{"formula": "La2LuScO6", "sg": "P3m1", "case": "(11-20)-oriented surface, film 5.6 angstroms in thickness", "xc": "r2SCAN+rVV10", "theoretical band gap [eV]": 2.93}
{"formula": "SnGe5", "sg": "P21/m", "xc": "MS0", "theoretical band gap [eV]": 0.00}
{"formula": "CaLaS2", "case": "(110)-oriented slab, film thickness ~12 Å, {100}-oriented with respect to the parent cubic axes, Sr in place of the outermost Ca", "xc": "HSEsol", "theoretical band gap [eV]": 0.00}
{"formula": "B2CS", "sg": "I-42d", "xc": "HSE06 hybrid DFT", "theoretical band gap [eV]": 2.21}
{"formula": "Ca4RhAu3", "sg": "R-3m", "case": "(10-10)-oriented surface, film 7.2 angstroms in thickness", "xc": "HSE06 hybrid DFT", "theoretical band gap [eV]": 0.00}
{"formula": "CaLaAgTe3", "sg": "P21/m", "xc": "HISS+SOC", "theoretical band gap [eV]": 1.14}
{"formula": "SrNiF6", "sg": "R-3m", "case": "(11-20)-oriented surface, film 3.6 angstroms in thickness", "xc": "DFT (PBEsol)", "theoretical band gap [eV]": 1.38}
{"formula": "TiPdAl", "sg": "P63/mmc", "case": "(10-10)-oriented surface, film 7.7 angstroms in thickness", "xc": "r2SCAN meta-GGA", "theoretical band gap [eV]": 0.00}
{"formula": "Mg2ZrPb", "sg": "P4/mmm", "xc": "HISS", "theoretical band gap [eV]": 0.00}
{"formula": "Li3ClI2", "sg": "Imm2", "case": "(100) surface, 6.4 Å film", "xc": "HSE12s", "theoretical band gap [eV]": 5.44}
{"formula": "Fr4HgP2", "sg": "C2/m", "xc": "HSE06 hybrid DFT", "theoretical band gap [eV]": 0.84}
{"formula": "RbLi2AcBi2", "sg": "C2/m", "xc": "DD-r2SCANH", "theoretical band gap [eV]": 1.42}
{"formula": "La2NiSb", "sg": "Pnma", "xc": "HSE06 hybrid DFT", "theoretical band gap [eV]": 0.00}
{"formula": "Mg2RuSn", "sg": "P63/mmc", "case": "(11-20)-oriented surface, film 9.1 angstroms in thickness", "xc": "r2SCAN meta-GGA", "theoretical band gap [eV]": 0.00}
{"formula": "Ge2Ga2Bi2SeS", "sg": "Pm", "xc": "rev-vdW-DF2", "remark": "doubtful: the gap is so narrow that the bands may be crossed or inverted", "theoretical band gap [eV]": 0.08}
{"formula": "MoPt3Ni3", "sg": "P63/m", "xc": "HSE06 hybrid DFT", "theoretical band gap [eV]": 0.00}
{"formula": "ScPtNiGa", "sg": "P-6m2", "case": "(11-20)-oriented surface, film 8.3 angstroms in thickness", "xc": "HSE06 hybrid DFT", "theoretical band gap [eV]": 0.00}
{"formula": "Au3TaSe3S", "sg": "R3m", "xc": "r2SCAN meta-GGA", "theoretical band gap [eV]": 0.62}
{"formula": "NbRu4CuAl4", "sg": "Amm2", "xc": "r2SCAN+SOC", "theoretical band gap [eV]": 0.00}
{"formula": "stannite-type Cu2HgGeTe4", "case": "(1 0 0)-oriented surface, film 6.1 angstroms in thickness", "xc": "r2SCAN meta-GGA", "theoretical band gap [eV]": 0.64}
{"formula": "RbAmO2F2", "sg": "R-3m", "case": "(11-20) surface, 4.2 Å film", "xc": "HSE12s", "theoretical band gap [eV]": 4.34}
{"formula": "InAl3P3Sb", "sg": "R3m", "case": "(11-20)-oriented surface, film 6.1 angstroms in thickness", "xc": "r2SCAN meta-GGA", "theoretical band gap [eV]": 0.45}
{"formula": "IrGeSe", "sg": "P21", "xc": "DFT (PBEsol)", "theoretical band gap [eV]": 0.79}
{"formula": "Pd8GaTe2", "sg": "P-1", "case": "(1 0 0)-oriented surface, film 8.1 angstroms in thickness", "xc": "HSE06 hybrid DFT", "theoretical band gap [eV]": 0.00}
{"formula": "GaBP2", "sg": "P3m1", "case": "(11-20) surface, 5.2 Å film", "xc": "HSE06 hybrid DFT", "theoretical band gap [eV]": 0.73}
{"formula": "Ti2NbRh3", "sg": "P4/mmm", "xc": "HSE06 hybrid DFT", "theoretical band gap [eV]": 0.00}
{"formula": "Ru4CoAl5", "sg": "P4/mmm", "case": "(1 1 0)-oriented surface, film 8.3 angstroms in thickness", "xc": "r2SCAN meta-GGA", "theoretical band gap [eV]": 0.00}
{"formula": "ScV2", "sg": "I4/mmm", "case": "(1 0 0)-oriented surface, film 7.9 angstroms in thickness", "xc": "HSE06 hybrid DFT", "theoretical band gap [eV]": 0.00}
{"formula": "Nb4CrN5", "sg": "I4/m", "case": "(0 0 1)-oriented surface, film 6.5 angstroms in thickness", "xc": "HSE12s", "theoretical band gap [eV]": 0.00}
{"formula": "MnFeB3", "sg": "Cmcm", "xc": "r2SCAN meta-GGA", "theoretical band gap [eV]": 0.00}
{"formula": "Ti4SnBiN2", "sg": "P-6m2", "xc": "HSE06 hybrid DFT", "theoretical band gap [eV]": 0.00}
{"formula": "Ni2HfSi", "sg": "Pmma", "xc": "r2SCAN meta-GGA", "theoretical band gap [eV]": 0.00}